Simulation summary

With DFT-PBE, we obtain for GeO₃Sn (space group Amm2) (at 5 GPa) a longest Sn bond length in the first coordination shell of 2.155 Å and a volumetric change of -3.958 %.
Calculations on cubic perovskite MoO₃Pb with PBEsol+U (remark: without LO-TO splitting) yield a highest optical phonon frequency at Γ of 607 cm^-1.